Task: estimate the r²SCAN result for Mo diffusion along the (11-24)[1-100] symmetric tilt grain boundary in hcp Ru (remark: this method missed its lab check).
Answer: Mo_Ru–V_Ru pair migration barrier along [1-100] 1.96 eV, Mo_Ru–V_Ru pair migration barrier along [22-4-3] 1.86 eV, E_m of the Mo interstitial/interstitialcy along [1-100] 2.03 eV and E_m of the Mo interstitial/interstitialcy along [22-4-3] 1.64 eV